Computed values

r2SCAN+rVV10 gives the reaction Ru(tmm)(CO)3 → C7H5O3Ru* + H* (by C-H scission; Ru(tmm)(CO)3 = tricarbonyl(trimethylenemethane)ruthenium) at a full inhibitor layer of methanethiol (bound by MeSH → CH3S* + ½ H2; 6.3 per nm²), less one molecule per cell, on clean Ru(0001) (1.57 nm² supercell) (remark: an unconfirmed saddle; the inhibitors move aside, over an unknown barrier) an atoms-in-molecules (AIM) charge of the reacting C atom at the transition state of -0.37 e and an atoms-in-molecules (AIM) charge of the reacting H atom at the transition state of -0.04 e.
r2SCAN+rVV10 gives the reaction HfCp(NMe2)3 → C11H22HfN3* + H* (by C-H scission; HfCp(NMe2)3 = (cyclopentadienyl)tris(dimethylamido)hafnium) at a full inhibitor layer of bis(dimethylamino)dimethylsilane (bound by SiMe2(NMe2)2 → SiC4H12N* + C2H6N*; 1.3 per nm²) on bare W(110) (1.48 nm² cell) (remark: the inhibitors move aside, over an unknown barrier) an atoms-in-molecules (AIM) charge of the reacting C atom at the transition state of -0.35 e and an atoms-in-molecules (AIM) charge of the reacting H atom at the transition state of -0.12 e.
r2SCAN+rVV10 predicts that the reaction SiH2Cl2(g) → SiHCl2* + H* (dissociative adsorption; SiHCl2 goes to the C atom and H to the Si atom) at two bonded surface atoms (bare Si and bare C) on 4H-SiC(11-20) with H on all other sites (1.07 nm² surface cell) has a Bader partial charge of the reacting carbon atom at the transition state of -2.79 e and a Bader partial charge of the reacting hydrogen atom at the transition state of -0.76 e.
r2SCAN+rVV10 predicts that the reaction BuCCH → C6H9* + H* (by C-H scission, on the surface's metal atoms; BuCCH = 1-hexyne) on pristine TiN(100) (1.16 nm² supercell) has an atoms-in-molecules (AIM) charge of the reacting C atom at the transition state of -0.41 e and an atoms-in-molecules (AIM) charge of the reacting H atom at the transition state of -0.28 e.